[r²SCAN-L] Mg₂Pb₃ (R3̄m, No. 166): volume per atom = 27.6 A^3/atom